Calculated properties

When an F atom (in F6Mo; bonded to Mo, and to In of the surface; one of 2 alike) of reacted MoF6 (turned into F6MoO (with O from the slab, on In and Zn)) on a-InGaZnO4 functionalized with OH at 6.9 groups/nm² (coverage 0.86 × 10¹⁴ cm⁻²) is calculated with HSE06 ΔSCF on r²SCAN+rVV10 geometries (remark: not checked against measurements; one small patch, and a learned potential made the glass; the surface is metastable, as it has a lower form; other products may be lower), the F 1s binding energy shift relative to F bonded to Mo in gas-phase MoF6 is -3.50 eV.

We ran RPBE-D3//r²SCAN+rVV10 on Zr(NMe2)4 adsorbed on amorphous SiO2 with 4.1 OH per nm² (molecular adsorption, coverage 0.69 nm⁻²) (remark: the same calculation in r2SCAN+rVV10 missed its lab check; one small patch, and a learned potential made the glass; the surface is metastable, as it has a lower form; at best metastable, as a reacted form is lower in r2SCAN+rVV10) and found that its E_ad (negative values indicate attraction to the surface) is -0.69 eV.